Simulation summary

MnCu<sub>5</sub> [Amm2, no. 38]
functional: HSE06
remark: not the ground state
net magnetic moment: 0.75 μB/atom

Mn2FeIr2CoGa2 [P-4m2]
functional: HISS
net magnetic moment: 1.60 μB/atom